Calculated properties

crystal & symmetry & theory & result \\
\hline
CuHf2Rh & P4/mmm & DFT (r2SCAN) & volume per atom 17 Å³/atom \\
BiBr5INa2Tl & P1 & DFT (PBEsol) & mean clamped-ion dielectric constant 4.377; n_avg (long-wavelength limit, mean over directions) 2.092 \\